crystal  space group  system  method  remark  ⁴⁷Ti isotropic hyperfine coupling constant [MHz]  ⁴⁷Ti anisotropic hyperfine coupling b (A∥ = a + 2b) [MHz]
rutile titanium(IV) oxide  #136  Ru dopant on a Ti site, charge -1, spin 1/2, about D2h symmetry, nucleus: Ti with 6 O at 1.94 to 2.01 Å, 3.57 Å from the atom with the most spin, mean of 4 alike  PBEsol on HSE06 geometries  hardly checked against measurements for such a metal  0.86  0.29